Computed values

formula	symmetry	system	functional	result
palladium hafnium sulfide Pd2HfS6	P-3m1	-	r2SCAN+rVV10	total magnetic moment per atom 0.00 Bohr magnetons per atom
K10Zn4Ge4S17	I-4m2	temperature: 300	r2SCAN	phonon thermal conductivity κph in the direction where it is highest, from the Boltzmann equation with r2SCAN at 300 K 0.42 W/mK; isotope-pure κph at T = 300 K, averaged over directions (BTE, r2SCAN) 0.40 W/mK; four-phonon (4ph) share of scattering among the phonons responsible for heat transport at 300 K from the Peierls–Boltzmann equation in r2SCAN 15.1 %; MFP below which phonons contribute 50% of κ_lat at 300 K (r²SCAN, BTE) 9.2 nm; r2SCAN phonon thermal conductivity in the a direction at 300 K from Boltzmann transport theory 0.39 W/mK; κL along b at 300 K (r2SCAN, phonon BTE) 0.39 W/mK
Tl2Te2O7	Imma	-	r2SCAN	ρ_calc 7.98 g cm⁻³; energy above the convex hull of competing phases 101 meV/atom; cohesive energy of the solid 3.50 eV atom⁻¹
Nb2CH	P-3m1	-	PBEsol	total magnetic moment per atom 0.00 Bohr magnetons per atom
intermetallic TiNbV3Mo	R3m	-	PBEsol	compression modulus 194 GPa
copper zinc gallium sulfide CuZn2GaS4	I-42m	-	HSE06	theoretical minimum vertical gap between the valence and conduction bands 2.63 eV; theoretical band gap including spin-orbit coupling 2.63 eV
lithium tantalum carbide LiTa4C4	I4/m	-	r2SCAN with the coupling to phonons	γ (r2SCAN) 9.03 mJ/(mol K²)
copper zinc vanadium oxide CuZnVO4	R-3	-	r2SCAN+U	volume 13.4 Å³ per atom
magnesium gallium telluride MgGa2Te4	R-3m	-	HSE06+D3	total magnetic moment per atom 0.00 Bohr magnetons per atom
ZrMo2O8	C2/m	-	vdW-DF3-opt2	formation energy from the elements -2.50 eV atom⁻¹
yttrium disulfide	P21/c	-	r2SCAN+rVV10	volume 20.0 Å³ per atom
AgCuRh2O4	P-6m2	temperature: 300	Boltzmann equation in r2SCAN+U	r2SCAN+U direction-averaged lattice thermal conductivity κL at 300 K 55.4 W/mK; lowest directional κL at 300 K (r2SCAN+U, phonon BTE) 36.57 W/mK; r2SCAN+U Boltzmann-transport phonon thermal conductivity anisotropy factor (highest/lowest direction) at T = 300 K 1.77; r2SCAN+U BTE mode-averaged phonon linewidth normalized by frequency at 300 K 0.59 %; coherence fraction κC/κL at 300 K (r2SCAN+U, BTE) 0.14 %
lithium magnesium indium antimonide LiMg2InSb4	Pc	(010) surface plane	r2SCAN	ionisation energy 4.71 eV
ZnSb2Te	R3m	-	HSE06	theoretical band gap 0.32 eV
Hg2As3P	P212121	temperature: 600, bands: hse06, carriers: holes, doping: 19	AMSET without the carriers' screening of phonons (r2SCAN's bands fitted to HSE06's, with spin-orbit coupling)	p-type Seebeck coefficient S (10¹⁹ cm⁻³, 600 K, AMSET) 377 μV K⁻¹; AMSET-calculated p-type power factor maximized over carrier concentration at 600 K 12.8 μW/(cm K²); peak thermoelectric power factor (PF) for holes along the most favorable axis calculated with AMSET at 600 K 18.6 μW/(cm K²); p-type power factor anisotropy at 600 K (AMSET, best-axis peak over worst-axis value at the same doping) 2.0; peak p-type ZT at 600 K with an assumed lattice thermal conductivity 0.64
barium orthotellurate(11-1) slab	P21/c	-	r2SCAN	surface formation energy 0.73 J/m^2
barium lanthanum gold oxide Ba2LaAuO6	R-3	element: Au	r2SCAN, harmonic	one-dimensional root-mean-square displacement of gold at 298 K from r2SCAN 0.055 angstrom
sodium silver protactinium nitride NaAgPa2N4	P-3m1	-	HSE06	optical permittivity ε_opt 6.43; lowest zone-centre optical mode frequency 30 1/cm; maximum phonon frequency ω_max at Γ (with NAC) 665 1/cm
platinum telluride Pt2Te3	R-3m	-	r2SCAN+rVV10	total magnetic moment per atom 0.00 Bohr magnetons per atom
KTaSeS	P63mc	-	r2SCAN+rVV10 with independent particles and HSE06's gap, at long wavelengths	long-wavelength birefringence in the independent-particle approximation 0.663; independent-particle refractive index in the long-wavelength limit 3.17
Sn2TeSe	P21/m	temperature: 900, carriers: electrons, doping: 19	r2SCAN	Fröhlich scattering fraction for electrons in the impurity-free crystal at 900 K 73 %; Fröhlich scattering rate for electrons in the pristine material at 900 K 104.3 per ps; conduction-band deformation potential 4.3 eV; high-frequency dielectric constant used as input to AMSET 18.2
TiOS	I4/m	-	r2SCAN+rVV10	ρ_calc 3.53 g cm⁻³; energy above the convex hull of competing phases 69 meV/atom; cohesive energy of the solid 5.99 eV atom⁻¹
Pb3Te2Se	P-3m1	-	HSE06	theoretical minimum vertical gap between the valence and conduction bands 1.02 eV
Y3SiSe2	Immm	-	r2SCAN	electron-phonon resistivity at 300 K 19.4 uOhm cm